DFT results

Within r²SCAN, aluminum-site scandium (Sc_Al) (site 2 of 3) in FeAl6 (Cmcm) (1-in-24 replacement) is found to have a N(E) within ~0.4 eV of EF of 0.316 states/eV per atom.
A (110) slab of Cs2Te3 (Cmc2_1) (slab thickness = 6.9 Å) was studied in r²SCAN, where its IP equals 4.10 eV.
Within HISS+SOC, the (010) surface of Ta3Al (Cmcm) (9.5 Å film) (remark: doubtful: it includes the strain energy of another functional's geometry) is found to have a surface formation energy of 3.04 J/m2.
A neutral Ni vacancy in RuNiCu (P3m1) (27-atom cell) was studied in HISS, where its N(E) within ~0.4 eV of EF equals 0.695 states/eV per atom.
Within PBEsol, Ca2Sn2Se3S (I4/mmm) is found to have a B0 of 56 GPa.
Cobalt-site manganese (Mn_Co) in BaGd2CoO5 (Immm) (1-in-4 replacement) was studied in PBEsol, where its a equals 3.705 Å, its lattice parameter b equals 5.778 Å, its c equals 11.50 Å, its mean dopant-site bond length (CN = 2) equals 1.825 Å and its relative change in volume per atom equals 0.656 %.
A substitutional chromium impurity (Cr_Cu) in fcc copper (1-in-27 replacement) was studied in PET-OMat-S (machine-learned potential), where its substitutional energy equals 0.99 eV.
Calcium-site lanthanum (La_Ca) in CaGa4 (I4/mmm) (1-in-9 replacement) was studied in BLYP (remark: doubtful: it includes the strain energy of another functional's geometry), where its substitutional energy equals -0.39 eV.